Q: What does PBE0-D3(BJ)//ωB97X-D3(BJ) give for gaseous HfMe2 (name: dimethylhafnium) (remark: not checked against measurements; the spin-orbit correction may lower a closed shell slightly too much)?
A: The vertical ionization energy is 6.52 eV, the AIE is 6.26 eV, the vertical first electron affinity is 0.37 eV and the electron affinity E(optimized neutral) − E(optimized anion) is 0.39 eV.

Task: estimate the B2GP-PLYP-D3(BJ)//ωB97X-D3(BJ) result for gaseous FeH(CO) (name: carbonylhydridoiron) (remark: not checked against measurements; spin-contaminated).
Answer: vertical ionization energy 8.68 eV, AIE 8.00 eV, vertical first electron affinity 0.19 eV, electron affinity E(optimized neutral) − E(optimized anion) 0.23 eV and vertical electron detachment energy of the anion 0.39 eV

Q: What does B2GP-PLYP-D3(BJ)//ωB97X-D3(BJ) give for gaseous GeMe3(dmae) (name: (2-dimethylaminoethoxy)trimethylgermane) (remark: not checked against measurements)?
A: The vertical ionization energy is 8.31 eV and the AIE is 7.19 eV.

Task: estimate the ωB97M-V//ωB97X-D3(BJ) result for gaseous MoSCl3 (name: trichlorosulfidomolybdenum) (remark: not checked against measurements).
Answer: vertical ionization energy 8.60 eV, AIE 8.37 eV, vertical first electron affinity 2.86 eV, electron affinity E(optimized neutral) − E(optimized anion) 3.27 eV and vertical electron detachment energy of the anion 3.51 eV

Q: What does PBE0-D3(BJ)//ωB97X-D3(BJ) give for gaseous ReF5 (name: rhenium pentafluoride) (remark: not checked against measurements)?
A: The vertical ionization energy is 10.66 eV, the AIE is 10.23 eV, the vertical first electron affinity is 2.07 eV, the electron affinity E(optimized neutral) − E(optimized anion) is 3.20 eV and the vertical electron detachment energy of the anion is 4.04 eV.

Q: What does PBE0-D3(BJ)//ωB97X-D3(BJ) give for gaseous SnH3(CF3) (name: trihydrido(trifluoromethyl)tin) (remark: not checked against measurements)?
A: The vertical ionization energy is 11.11 eV, the AIE is 9.73 eV, the electron affinity E(optimized neutral) − E(optimized anion) is 0.29 eV and the vertical electron detachment energy of the anion is 1.90 eV.

Task: estimate the B2GP-PLYP-D3(BJ)//ωB97X-D3(BJ) result for gaseous MoCl(CO)3 (name: tricarbonylchloromolybdenum) (remark: not checked against measurements).
Answer: vertical ionization energy 8.89 eV, AIE 8.51 eV, vertical first electron affinity 3.27 eV, electron affinity E(optimized neutral) − E(optimized anion) 3.69 eV and vertical electron detachment energy of the anion 4.01 eV

Task: estimate the B2GP-PLYP-D3(BJ)//ωB97X-D3(BJ) result for gaseous RhCp(NH3) (name: ammine(cyclopentadienyl)rhodium) (remark: not checked against measurements).
Answer: vertical ionization energy 5.88 eV and AIE 5.58 eV

Q: What does ωB97M-V//ωB97X-D3(BJ) give for gaseous SiH(OH)3 (name: trihydroxysilane) (remark: not checked against measurements; unsure, as CCSD(T) disagrees)?
A: The vertical ionization energy is 11.76 eV.

Task: estimate the PBE0-D3(BJ)//ωB97X-D3(BJ) result for gaseous AlCl2(NSi2H6) (name: dichloro(disilylamido)aluminium).
Answer: vertical ionization energy 9.85 eV

Q: What does ωB97M-V//ωB97X-D3(BJ) give for gaseous IrOBr (name: bromooxoiridium) (remark: not checked against measurements)?
A: The vertical ionization energy is 9.92 eV, the AIE is 9.82 eV and the vertical first electron affinity is 2.49 eV.

Task: estimate the CCSD(T)//ωB97X-D3(BJ) result for gaseous Bi(NMe2)2 (name: bis(dimethylamido)bismuth) (remark: not checked against measurements).
Answer: vertical ionization energy 6.36 eV, AIE 6.06 eV, vertical first electron affinity 0.90 eV, electron affinity E(optimized neutral) − E(optimized anion) 1.35 eV and vertical electron detachment energy of the anion 1.49 eV

Q: What does CCSD(T)//ωB97X-D3(BJ) give for gaseous SiH3(OSiMe3) (name: (trimethylsiloxy)silane) (remark: not checked against measurements)?
A: The vertical ionization energy is 10.44 eV and the AIE is 9.42 eV.

Q: What does r2SCAN-D4//ωB97X-D3(BJ) give for gaseous WO2Me2 (name: dimethyldioxotungsten) (remark: not checked against measurements)?
A: The vertical ionization energy is 10.62 eV, the AIE is 10.20 eV, the vertical first electron affinity is 0.54 eV, the electron affinity E(optimized neutral) − E(optimized anion) is 1.03 eV and the vertical electron detachment energy of the anion is 1.71 eV.

Task: estimate the ωB97M-V//ωB97X-D3(BJ) result for gaseous Rh(NH2)(OAc)2 (name: bis(acetato)(amido)rhodium) (remark: not checked against measurements; far from the other functionals).
Answer: vertical ionization energy 8.58 eV

Q: What does r2SCAN-D4//ωB97X-D3(BJ) give for gaseous Mo(NtBu)Me (name: (tert-butylimido)(methyl)molybdenum) (remark: not checked against measurements)?
A: The vertical ionization energy is 7.26 eV, the AIE is 6.29 eV, the vertical first electron affinity is 0.55 eV, the electron affinity E(optimized neutral) − E(optimized anion) is 0.60 eV and the vertical electron detachment energy of the anion is 0.59 eV.

Task: estimate the PBE0-D3(BJ)//ωB97X-D3(BJ) result for gaseous HfCl4(thf) (name: tetrachloro(tetrahydrofuran)hafnium) (remark: not checked against measurements).
Answer: vertical ionization energy 10.27 eV, AIE 9.44 eV, vertical first electron affinity 0.26 eV, electron affinity E(optimized neutral) − E(optimized anion) 0.58 eV and vertical electron detachment energy of the anion 1.40 eV

Q: What does r2SCAN-D4//ωB97X-D3(BJ) give for gaseous TiCpMe (name: (cyclopentadienyl)(methyl)titanium) (remark: not checked against measurements)?
A: The vertical ionization energy is 6.23 eV, the AIE is 6.11 eV and the vertical first electron affinity is 0.39 eV.

Q: What does CCSD(T)//ωB97X-D3(BJ) give for gaseous SiHF2Br (name: bromodifluorosilane)?
A: The vertical ionization energy is 11.75 eV and the AIE is 11.19 eV.

Task: estimate the PBE0-D3(BJ)//ωB97X-D3(BJ) result for gaseous CoH(CO)3 (name: tricarbonylhydridocobalt) (remark: not checked against measurements; the double hybrid and the other functionals disagree).
Answer: vertical ionization energy 7.63 eV, AIE 7.47 eV, electron affinity E(optimized neutral) − E(optimized anion) 1.76 eV and vertical electron detachment energy of the anion 2.49 eV

Task: estimate the PBE0-D3(BJ)//ωB97X-D3(BJ) result for gaseous IrCl (name: iridium monochloride) (remark: not checked against measurements; not a one-electron transition, so may not be a spectrum's first strong band).
Answer: vertical ionization energy 9.03 eV

Task: estimate the r2SCAN-D4//ωB97X-D3(BJ) result for gaseous WO2I (name: iododioxotungsten) (remark: not checked against measurements).
Answer: vertical ionization energy 9.52 eV, AIE 9.02 eV and electron affinity E(optimized neutral) − E(optimized anion) 2.43 eV

Task: estimate the B2GP-PLYP-D3(BJ)//ωB97X-D3(BJ) result for gaseous GaH2Me (name: dihydrido(methyl)gallium).
Answer: vertical ionization energy 10.38 eV

Task: estimate the B2GP-PLYP-D3(BJ)//ωB97X-D3(BJ) result for gaseous TiF(OH)3 (name: fluorotrihydroxotitanium) (remark: not checked against measurements).
Answer: vertical ionization energy 12.05 eV, AIE 10.84 eV, electron affinity E(optimized neutral) − E(optimized anion) 0.58 eV and vertical electron detachment energy of the anion 1.42 eV

Q: What does CCSD(T)//ωB97X-D3(BJ) give for gaseous RhCl (name: rhodium monochloride) (remark: not checked against measurements)?
A: The vertical ionization energy is 9.07 eV, the AIE is 8.95 eV, the vertical first electron affinity is 1.51 eV, the electron affinity E(optimized neutral) − E(optimized anion) is 1.58 eV and the vertical electron detachment energy of the anion is 1.60 eV.

Q: What does PBE0-D3(BJ)//ωB97X-D3(BJ) give for gaseous Hdmamp (name: 1-dimethylamino-2-methyl-2-propanol)?
A: The vertical ionization energy is 8.30 eV and the AIE is 7.26 eV.

Task: estimate the PBE0-D3(BJ)//ωB97X-D3(BJ) result for gaseous CF2Br (name: bromodifluoromethyl radical) (remark: not checked against measurements).
Answer: vertical ionization energy 9.80 eV, vertical first electron affinity 0.65 eV, electron affinity E(optimized neutral) − E(optimized anion) 2.05 eV and vertical electron detachment energy of the anion 3.57 eV

Q: What does ωB97M-V//ωB97X-D3(BJ) give for gaseous Mg(NMe2)2 (name: bis(dimethylamido)magnesium) (remark: not checked against measurements)?
A: The vertical ionization energy is 7.48 eV, the AIE is 7.22 eV, the electron affinity E(optimized neutral) − E(optimized anion) is 0.34 eV and the vertical electron detachment energy of the anion is 0.92 eV.

Q: What does PBE0-D3(BJ)//ωB97X-D3(BJ) give for gaseous P(OMe)3 (name: trimethoxyphosphine) (remark: not checked against measurements)?
A: The vertical ionization energy is 8.98 eV and the AIE is 7.94 eV.

Task: estimate the B2GP-PLYP-D3(BJ)//ωB97X-D3(BJ) result for gaseous [InCl3]2 (name: indium trichloride dimer) (remark: not checked against measurements).
Answer: vertical ionization energy 11.79 eV, AIE 10.25 eV, vertical first electron affinity 1.50 eV, electron affinity E(optimized neutral) − E(optimized anion) 2.75 eV and vertical electron detachment energy of the anion 4.46 eV

Q: What does ωB97M-V//ωB97X-D3(BJ) give for gaseous GaFI2 (name: fluorodiiodogallium)?
A: The vertical ionization energy is 10.07 eV.

Task: estimate the ωB97M-V//ωB97X-D3(BJ) result for gaseous GeCl(NH2)3 (name: triaminochlorogermane) (remark: not checked against measurements).
Answer: vertical ionization energy 10.04 eV, AIE 9.04 eV, electron affinity E(optimized neutral) − E(optimized anion) 0.08 eV and vertical electron detachment energy of the anion 2.34 eV